DFT results

formula	space group	case	method	remark	result
ZnGaInO<sub>4</sub>	P2/m, #10	O–H complex (O<sub>i</sub>–H<sub>i</sub>), with its cations ordered, net spin 1 μB at charge 0 and 0 μB at charge -1	HISS	one charge is never the lowest (negative U); one vibration describes it poorly; such values missed their lab check	Huang Rhys factor (charge 0, from the geometry of charge -1) 59; effective phonon energy (charge 0, along the 0/-1 configuration coordinate) 20 meV; Huang Rhys factor (charge -1, from the geometry of charge 0) 53; effective phonon energy (charge -1, along the 0/-1 configuration coordinate) 32 meV
amorphous SiO<sub>2</sub> with 4.1 Si-CH<sub>3</sub> groups/nm²	-	reaction SiMe3(NMe2) → SiMe3* + NMe2* (opening one of the surface's Si-O bonds; SiMe3(NMe2) = (dimethylamino)trimethylsilane), 1.45 nm² cell	HSE06-D3(BJ)//r2SCAN+rVV10	r2SCAN+rVV10 missed its lab check on barriers; a higher saddle may lie on the way; an unconfirmed saddle; may include the release of crowding strain; one patch of a glass that a learned potential made; the slab may have a lower form	activation barrier (from the adsorbed state) 1.61 eV; transition-state energy (relative to the separated reactants) 0.89 eV
In<sub>2</sub>O<sub>3</sub> in the amorphous state	-	In atom (bonded to 5 O at 2.05 to 2.18 Å), defect-free, quenched sample 3	LAK on r2SCAN geometries	such values missed their lab check, which had only other elements; a learned potential made the glass; the sign means little, as η is near 1	quadrupole coupling C_Q of ¹¹⁵In 121 MHz
(2×1) reconstruction of clean Si(001)	-	band of the wag of AsH2 bonded to Si (one mode per cell) at the reacting site after the step AsH3(g) → AsH2* + H* (at the two atoms of one dimer (bare Si and bare Si)), 2.4 nm² cell	rev-vdW-DF2	not checked against measurements; the product may have lower forms	infrared intensity (per cell, field normal to the surface) 4.7 km/mol